Simulation summary

Fe6GeSi (space group P4/mmm), -1% biaxial strain in the (001) plane | PW91 | magnetization M: 1.57 μ_B/atom
Ba5SrMn6O18 (space group P-6m2) | r2SCAN | magnetization M: 0.00 μ_B/atom